Computed values

## Pt2Ge (I4/mmm)
r²SCAN results
bulk modulus B0: 198 GPa

## Rb4HgP2 (R-3m)
r²SCAN results
bulk modulus B0: 16 GPa

## Al2IrO6 (P4_2/mnm)
r2SCAN+rVV10 results
bulk modulus B0: 249 GPa

## La8MnIr24Ga15 (Cmm2)
r²SCAN results
bulk modulus B0: 182 GPa

## ScNb3(PO4)6 (R3)
r2SCAN+rVV10 results
bulk modulus B0: 56 GPa

## shandite-type Rh3Tl2S2
r²SCAN results
bulk modulus B0: 94 GPa

## AuIn32As7P24 (Cmm2)
r2SCAN+rVV10 results
bulk modulus B0: 66 GPa

## ThRhSi3 (I4mm)
r²SCAN results
bulk modulus B0: 139 GPa

## Kurrol's salt (NaPO3) (P2_1/c)
r2SCAN+rVV10 results
bulk modulus B0: 44 GPa

## Ho5BTe4 (I4)
r²SCAN results
bulk modulus B0: 62 GPa

## Sr3NiZn2 (Pnma)
r2SCAN+rVV10 results
bulk modulus B0: 28 GPa

## EuCu (Pnma)
r²SCAN results
bulk modulus B0: 38 GPa